DFT results

ligand-exchange pathway from Al(C2H5)3 + AlH3 to AlH(C2H5)2 + AlH2(C2H5) in the gas phase; ωB97X-D3(BJ); new Al–H bond length in the first product: 1.60 Å; Al–H Mayer bond order in the first product (new bond): 0.95; q_Al (Hirshfeld, product 1): 0.54 e; length of the newly formed Al–C bond in the second product: 1.95 Å; Mayer bond index for the Al-C bond formed in the second product: 1.03; Hirshfeld charge of the aluminum atom in the second product: 0.51 e
gaseous AlH2(NEt2); PBE0-D3(BJ); central-atom-to-ligand Al-H distance: 1.584 Å; central-atom-to-ligand Al-N distance: 1.772 Å; intrinsic atomic orbital charge on the central Al: 0.80 e; central-atom Al charge from Bader charge analysis: 2.27 e
gaseous AlH(OtBu)⁻, singlet, anion of: (tert-butoxo)hydridoaluminium; ωB97X-D3(BJ); r(Al-H) (center to ligand): 1.728 Å; d(Al–O): 1.790 Å; bond angle ∠(H–Al–O): 99 degrees
gaseous AlH2(CF3)⁻, doublet, anion of: dihydrido(trifluoromethyl)aluminium; ωB97X-D3(BJ); r(Al-H) (center to ligand): 1.625 Å; d(Al–C): 2.083 Å; bond angle ∠(C–Al–H): 106 degrees; ∠H–Al–H: 114 degrees
transition state for the gas-phase ligand-exchange reaction SiH3N(CH3)2 + Al(CH3)2Cl → SiH2ClN(CH3)2 + AlH(CH3)2, singlet pathway; ωB97X-D3(BJ); bond-forming Al···H distance: 1.65 Å; BO_Mayer(Al–H) of the forming bond: 0.57
gaseous AlH2Cl, name: chlorodihydridoaluminium; ωB97X-D3(BJ); r(Al-H) (center to ligand): 1.572 Å; d(Al–Cl): 2.096 Å; bond angle ∠(Cl–Al–H): 118 degrees; ∠H–Al–H: 125 degrees
gaseous AlH2(NCO)⁻, doublet, anion of: dihydrido(isocyanato)aluminium; ωB97X-D3(BJ); r(Al-H) (center to ligand): 1.626 Å; d(Al–N): 1.885 Å; ∠H–Al–H: 113 degrees; bond angle ∠(H–Al–N): 107 degrees
gaseous AlH2(OSiMe3)⁻, doublet, anion of: dihydrido(trimethylsiloxo)aluminium; ωB97X-D3(BJ); r(Al-H) (center to ligand): 1.635 Å; d(Al–O): 1.782 Å; ∠H–Al–H: 112 degrees; minimum bond angle θ(H–Al–O): 108 degrees; largest H–Al–O bond angle: 110 degrees
transition state for the gas-phase ligand-exchange reaction GeH4 + Al(CH3)3 → GeH3CH3 + AlH(CH3)2, singlet pathway; ωB97X-D3(BJ); bond-forming Al···H distance: 1.67 Å; BO_Mayer(Al–H) of the forming bond: 0.48
gaseous AlH(NH3), name: amminehydridoaluminium; ωB97X-D3(BJ); r(Al-H) (center to ligand): 1.671 Å; d(Al–N): 2.232 Å; bond angle ∠(H–Al–N): 82 degrees